## Ca6SnGeO2 (space group Pmma)
SevenNet-l3i5+D3(BJ) (machine-learned potential) results
formation energy: -1.71 eV per atom

## HfZrNi2Ge4 (space group P4mm), Mn substituting for Ni, 1 in 8
PET-OMat-S (machine-learned potential) results
substitution energy: 0.56 eV

## Ta5Ga3 (space group I4/mcm)
DFT-PBEsol results
volume: 16.3 Å³ per atom

## tetragonal ordered Cd0.5Hg0.5Se0.25Te0.75 (space group P-4m2, No. 115), Zn_Hg, 1 of 8 replaced
PBEsol+D3(BJ) results
remark: doubtful: it includes the strain energy of another functional's geometry
substitution energy: -0.19 eV